formula & space group & method & remark & result \\
\hline
hafnium aluminum oxide (Hf3AlO) & Cmcm & r2SCAN & - & G-modulus 88 GPa; tensile modulus 222 GPa \\
(201) Cs3SbS3 surface & P213 & r2SCAN+rVV10 & perhaps lowered by a distortion & surface energy σ 0.3 J m-2 \\